Q: What does BEEF-vdW give for Lu3NiGa2In2Ge (Amm2) (remark: doubtful: it includes the strain energy of another functional's geometry)?
A: The excess enthalpy over a mechanical mixture of P-62m Lu3NiGa2Ge3 and P-62m Lu3NiGa2In3 is 10.60 meV/atom.